Within HSE06, w-Ga<sub>0.75</sub>Sc<sub>0.25</sub>N:B with B at 4.17% of cation sites (single-domain, fully relaxed Ga<sub>34</sub>Sc<sub>12</sub>B<sub>2</sub>N<sub>48</sub> supercell, one special quasi-random structure) (remark: the same calculation in r2SCAN+rVV10 missed its lab check) is found to have a d33 piezoelectric coefficient of 8.0 pm/V, a d31 piezoelectric coefficient of -3.2 pm/V, a d15 piezoelectric coefficient of -2.5 pm/V and a piezoelectric strain coefficient d33,f of a laterally clamped film, along c of 5.18 pm/V.

Within r2SCAN+rVV10, polar orthorhombic (Pca21) Hf0.5Zr0.5O2 with B on 6.25% of the cation sites and compensating vacancies on 1.56% of the O sites (stress-free, one quasi-random Hf15Zr15B2O63 cell, single domain, axis 1 the long one and 3 along the polarization as counted from fluorite) (remark: not checked against measurements; uncertain, as one strain is very soft) is found to have a d33 piezoelectric coefficient of -2.2 pm/V, a d31 piezoelectric coefficient of -1.4 pm/V, a d32 piezoelectric coefficient of -2.0 pm/V, a d15 piezoelectric coefficient of -0.9 pm/V and a d24 piezoelectric coefficient of 7.8 pm/V.

Within r2SCAN+rVV10, La,Ga-codoped polar orthorhombic (Pca2_1) Hf<sub>0.5</sub>Zr<sub>0.5</sub>O<sub>2</sub> with La on 6.25% and Ga on 6.25% of the cation sites and compensating vacancies on 3.12% of the O sites (zero stress, single Hf<sub>14</sub>Zr<sub>14</sub>La<sub>2</sub>Ga<sub>2</sub>O<sub>62</sub> SQS, single domain, axis 1 ∥ long axis, axis 3 ∥ P (fluorite reference)) (remark: not checked against measurements) is found to have a d33 piezoelectric coefficient of -2.6 pm/V, a d31 piezoelectric coefficient of -1.3 pm/V, a d32 piezoelectric coefficient of -2.9 pm/V, a d15 piezoelectric coefficient of -1.9 pm/V, a d24 piezoelectric coefficient of 5.4 pm/V and a piezoelectric strain coefficient d33,f of a laterally clamped film, along c of -4.05 pm/V.

wurtzite AlN with Mg on 25% of the cation sites and Zr on 25% of the cation sites, with the dopants filling whole columns along c (stress-free, Al24Mg12Zr12N48 cell, single domain) was studied in r2SCAN (remark: the same calculation in r2SCAN+rVV10 missed its lab check), where its d33 piezoelectric coefficient equals 21.8 pm/V, its d31 piezoelectric coefficient equals -7.7 pm/V, its d15 piezoelectric coefficient equals -2.2 pm/V and its piezoelectric strain coefficient d33,f of a laterally clamped film, along c equals 13.28 pm/V.